First-principles data

| Crystal | Space group | Functional | Remark | Result |
|---|---|---|---|---|
| ordered AgGaS0.5Se1.5 | P3m1, No. 156 | MACE-MPA-0 (machine-learned potential) | doubtful: it includes the strain energy of another functional's geometry | energy of formation -0.1 eV per atom |
| CdHgTe2 | P4/mmm | PW91 | - | volume 29 Å³ per atom |